{"compound": "AlN(0001) fully covered by NH2 and NH3 in a 3:1 ratio, one per top Al site", "system": "reaction BuPO3H2 → PC4H10O3* + H* (BuPO3H2 = butylphosphonic acid), 1.00 nm² cell, gas at 10 Pa", "method": "transition-state theory on HSE06-D3(BJ)//r²SCAN+rVV10", "remark": "r2SCAN+rVV10 missed its lab check on sticking probabilities; no saddle was found; the polar slab has an unscreened field", "log10 of the forward rate per site in s⁻¹, ignoring the reverse reaction (250 °C)": 4.3}
{"compound": "gas-phase reaction HF + Si(OSiH3)3 → H + SiF(OSiH3)3", "system": "second reactant: a molecular model of an E′ centre, which is a threefold Si with an unpaired electron; surface modeled: silica", "method": "ωB97M-V//ωB97X-D3(BJ)", "remark": "not checked against measurements", "reaction enthalpy at 298 K [kJ/mol]": -130.5, "Gibbs energy of reaction at 100 °C and 1 bar [kJ/mol]": -106.8, "Gibbs energy of reaction at 200 °C and 1 bar [kJ/mol]": -101.3, "Gibbs energy of reaction at 300 °C and 1 bar [kJ/mol]": -96.1, "Gibbs energy of reaction at 400 °C and 1 bar [kJ/mol]": -91.2}